[r²SCAN] GaInPSb [P3m1, #156], (11-20) slab, thickness t = 8.4 Å (remark: doubtful: it includes the strain energy of another functional's geometry): surface energy per unit area = 0.2 J/m²
[PET-MAD-S 1.6 (machine-learned potential)] ZnHf₂C [R-3m, #166], (11-20) slab, thickness t = 9.7 Å: surface energy per unit area = 2.4 J/m²
[PET-MAD-S 1.6 (machine-learned potential)] GaAuMg₆ [I4/mmm, #139], (100) slab, thickness t = 7.4 Å: surface energy per unit area = 0.7 J/m²
[HSE12s] SrInAlGe2 [P3m1], (11-20) surface, 4.4 Å film (remark: doubtful: it includes the strain energy of another functional's geometry): surface energy per unit area = 0.7 J/m²
[GGA-PBEsol] CoNiCuAl [F-43m], (110) surface, 4.0 Å film: surface energy per unit area = 2.2 J/m²
[GGA-PBEsol] rock-salt YS [Fm-3m], (001) surface, 8.2 Å film: surface energy per unit area = 0.7 J/m²
[r²SCAN] BiCaO₃ [P2₁/c, #14], (010) slab, thickness t = 12.0 Å: surface energy per unit area = 0.6 J/m²
[HSE] BiIn₂Te [Cmcm, #63], (010) slab, thickness t = 8.9 Å (remark: doubtful: it includes the strain energy of another functional's geometry): surface energy per unit area = 0.3 J/m²
[DFT-LDA] RbCl₃ [P-1, #2], (100) slab, thickness t = 11.0 Å (remark: doubtful: it includes the strain energy of another functional's geometry): surface energy per unit area = 0.1 J/m²
[GGA-PBEsol] ScCaSb [I4/mmm, #139], (001) slab, thickness t = 16.0 Å: surface energy per unit area = 0.5 J/m²
[GGA-PBEsol] ZnCoRhMn [F-43m, #216], (110) slab, thickness t = 6.1 Å: surface energy per unit area = 2.2 J/m²
[r²SCAN] Zr4SiC2P [P-6m2], (11-20) surface, 8.4 Å film: surface energy per unit area = 2.0 J/m²